First-principles data

monoclinic CsBi2NbSe6 (cesium bismuth niobium selenide) [C2/m] by HSE06 -> calculated minimum direct energy gap 1.279 eV
monoclinic HfSn4S8Se2 [C2/m] by TASK -> calculated minimum direct energy gap 1.820 eV
triclinic C7H10O5 [P1], under 3 GPa by mBJ -> calculated minimum direct energy gap 6.717 eV
monoclinic La2ScInO6 (lanthanum scandium indium oxide) [C2/m] by evGW0@r²SCAN -> calculated minimum direct energy gap 6.381 eV